{"compound": "Y2Te3", "space_group": "C2/m", "method": "HSE06 hybrid DFT", "high-frequency relative permittivity": 7.79, "refractive index n": 2.79, "birefringence": 0.097, "reflectivity below the band gap": 0.223, "electronic polarizability volume [Å³ per formula unit]": 28.6}